Computed values

According to HSE06 on r2SCAN geometries, an O atom (bonded to 3 In and 1 Ga; 3.17 Å from the defect) at an O vacancy with one H 2.3 Å away (charge -1; as H on metal; the missing O was bonded to 4 In; the metals nearest to the vacant site are Ga at 1.6 Å, In at 2.2 Å, In at 2.3 Å, In at 2.6 Å and In at 3.7 Å) in a-InGaO (In:Ga = 3:1) (remark: such values missed their lab check; a learned potential made the glass; it may ionize in a larger cell; metals trap two of the electrons, and in HSE06 such forms are almost never as stable as charge +1) has an oxygen-17 quadrupolar coupling C_Q of -2.03 MHz.
At the transition-state theory on r2SCAN+rVV10 level, the etch step F2(g) → F (on a further Ge and a further Si) + F (on the site's neighbour Si), with the surface's Ge-Si parted (the first reaction of F2 near the Ge-Si back bond of (*Ge)(*Si)(*SiF)GeF) on (2×1) Si0.5Ge0.5(100) with one fluorine atom chemisorbed on each atom of the surface dimers (at a site with one Ge that starts bonded to F at 1.75, Si at 2.40, Si at 2.47 and Ge at 2.44 Å, 1.22 nm² cell) (remark: this method missed its lab check on barriers; another bond may react more easily; one random arrangement of the alloy; the saddle may be that of another motion) shows a log10 of the elementary-step rate per free surface site in s⁻¹ from the gas at p = 1 Torr and T = 250 °C of 4.9 and a log10 of the elementary-step rate per free surface site in s⁻¹ from the gas at p = 1 Torr and T = 600 °C of 4.6.
At the DFT (PBEsol) level, Pt adatom on Ag(2 ML)/Pt(111), pseudomorphic (remark: the added element's arrangement is assumed) shows a closest Ag separation at the diffusion saddle point (lowest-barrier hop) of 2.57 Å, a saddle-point height over the outermost atom of the clean surface, lowest-energy hopping path of 1.97 Å, a QTAIM (Bader) charge at the saddle point of the lowest-barrier hop of -0.35 e and a size of the adatom's Hirshfeld spin moment at the activated state of the easiest hop of 0.00 μ_B.
At the r2SCAN+rVV10 level, the reaction Na-O + H2 → Na-H + H-O of one molecule with one Na-O bond in vitreous Na2Si2O5 (at one 2.24 Å bond picked as typical, with the attacked Na bonded to 5 O, and the leaving O to 1 Si and 3 Na at angles of 86°, 116° and 120° to the bond, before the molecule comes) (remark: a learned potential made the glass) shows a net charge on the attacked Na by Bader partitioning of 0.88 e and a partial charge (Bader) on the leaving O of -1.61 e.
At the DD-PBE0 on HSE06 geometries level, a vanadium dopant on a germanium site in argutite (germanium(IV) oxide) (charge 0, spin 1/2, about D2h symmetry, nucleus: Ge with 6 O at 1.88 to 1.91 Å, 3.43 Å from the atom with the most spin, mean of 4 alike) (remark: the isotropic part lacks core polarization) shows an a_iso(⁷³Ge) of -5.07 MHz and a ⁷³Ge axial hyperfine parameter b (defined by A∥ = a + 2b) of -0.25 MHz.
At the HSE06 on r2SCAN geometries level, an O atom (bonded to 4 Zn; 2.88 Å from the defect) at interstitial H (charge -1; as H on metal; nearest metals Zn at 1.7 Å, In at 1.9 Å, Zn at 2.2 Å, In at 2.5 Å and Zn at 2.9 Å) in a-InZnO (In:Zn = 1:3) (remark: such values missed their lab check; a learned potential made the glass; usually not the lowest form at this charge) shows an oxygen-17 quadrupolar coupling C_Q of -2.73 MHz.
At the rev-vdW-DF2 level, C2H6 adsorbed on Al-terminated D023-ZrAl3(110) shows an adsorption-induced change in zero-point energy of 0.01 eV, a net adsorbate charge (Bader partitioning of the electron density) of -0.05 e, a Δφ on adsorption at 1.47 nm² per adsorbate of -0.05 eV and a largest harmonic frequency of the adsorbed species of 3008 cm⁻¹.
At the HSE06 band edges on the r2SCAN+rVV10 line-up level, a shorted capacitor of wurtzite ZnO (0001) between Mo-ended MoN(0001) electrodes (8 cation planes thick, NiAs-type MoN strained to fit the film, single domain) (remark: this method missed its lab check; an interface reacted; a band edge is near the Fermi level in r2SCAN+rVV10, so carriers may spill into the film) shows an electron barrier height for polarization directed away from the interface of -0.35 eV, a Φn (P pointing toward the interface) of -0.58 eV, a hole barrier height for polarization directed away from the interface of 2.90 eV and a Φp (P pointing toward the interface) of 3.13 eV.
At the r2SCAN + one-dimensional multiphonon theory with HSE06 coupling level, a defect pair of a vacancy on the oxygen sublattice and a vacancy on the zirconium sublattice in hafnium zirconate (HfZrO4) in Pc, No. 7 (on the O site with 2 Hf + 1 Zr neighbours at a mean 2.11 Å, net spin 1 μB at charge +1 and 0 μB at charge 0, in a metastable form at charge 0) (remark: the host also self-traps holes; from an extrapolated curve; near or past the s-wave limit, so it only shows fast capture; such values missed their lab check badly, and real capture can be far faster) shows a direct multiphonon-emission cross section for valence-band hole capture at room temperature, q = 0 of 1.1e-14 cm².
According to r2SCAN meta-GGA, the Al2O3/Ge(001) interface with Sb substituting the Ge of a dangling bond backed by two Ge and one O (0.8 Å into the Ge from interface 1, the upper (001) face of Ge against Al2O3) (remark: one site in one model; one charge is only metastable; the same calculation in HSE06 missed its lab check) has a 0/-1 trap level above the germanium valence band edge of 0.33 eV and a -1/-2 trap level above the germanium valence band edge of 0.48 eV.
According to r2SCAN meta-GGA, Bi on Si's site next to In on Si's site in diamond cubic Si in Fd-3m (in its lowest form at each charge) has an Ω_rel at q = 0 of 26.2 Å3, a formation energy sensitivity to equibiaxial tensile strain in the (001) plane for the defect with charge 0, ∂E_form/∂ε of -201 meV/%, a rate of change of the formation energy with uniaxial-stress tensile strain along [110], q = 0, lowest value over orientations of -100 meV/% and a maximum ∂E_form/∂ε over orientations, uniaxial tension along [110] with lateral relaxation, charge state 0 of -88 meV/%.
According to binary-encounter-Bethe (BEB) theory on G0W0 levels//ωB97X-D3(BJ), gaseous BBrI (name: bromoiodoboron) (remark: not checked against measurements) has an electron collisional ionisation rate coefficient in a Maxwellian plasma with kT_e = 2 eV of 5.4e-16 m³/s, an electron collisional ionisation rate coefficient in a Maxwellian plasma with kT_e = 3 eV of 3.9e-15 m³/s, an electron collisional ionisation rate coefficient in a Maxwellian plasma with kT_e = 5 eV of 2.2e-14 m³/s and an electron collisional ionisation rate coefficient in a Maxwellian plasma with kT_e = 10 eV of 1e-13 m³/s.
According to r2SCAN+rVV10 on rescaled r2SCAN geometries, C bound to the Ti vacancy in CoTi in Pm-3m, No. 221 (C next to 2 Co and 4 Ti, one Co atom moved from its own site to a site of Ti, including the vacancy's formation, C taken from diamond, removed Ti referred to the pure element) (remark: not checked against measurements; run without spin, though r2SCAN and PBEsol would make the crystal ferromagnetic; the whole cell distorts, so it may depend much on the cell's size; the whole cell distorts around the lone vacancy, so it may depend much on the cell's size; a site further from the vacancy may bind it more) has a heat of solution without zero-point correction of 0.14 eV.
At the RPBE//r2SCAN+rVV10 level, the reaction O-H* + O-Mg(C5H5)* → (O)2Mg* + CpH (later ligand exchange; following O-H* + MgCp2 → O-Mg(C5H5)* + CpH; the grafted Mg is bonded to two O and one OH of the surface) on hydroxylated monoclinic HfO2(001), with 7.6 bridging OH per nm² (1.06 nm² cell) (remark: r2SCAN+rVV10 missed its lab check on barriers) shows an activation energy of 1.19 eV and a reverse activation energy relative to the adsorbed products of 0.21 eV.
According to harmonic transition-state theory on RPBE//rev-vdW-DF2, the surface reaction Ti(CH3)Cl* → Ti(CH3)* + Cl* on aluminum-terminated Al3Ti(110) precovered with 5.7 Al(CH3)/nm² (1.4 nm² cell) (remark: an adsorbed state may be short-lived; the layer has a lower arrangement that the search missed; the barrier may be too high, as the path starts above the reactants' lowest state; the layer rearranges into a higher form than its reference, and a lower one may exist; the search may have missed a lower arrangement of the layer) has a log10 of the reverse reaction rate per site in s⁻¹ at unit coverages and 300 °C of 3.8.
According to r2SCAN meta-GGA, ordered Te-for-P substitution (1 per 8 P sites) in indium monophosphide (InP) in F-43m, No. 216 (neutral In8P7Te cell of symmetry F-43m) (remark: good to about 1 Å³) has a solute-induced change in volume ΔV per atom of tellurium, referenced to the pure matrix of 24.2 Å3.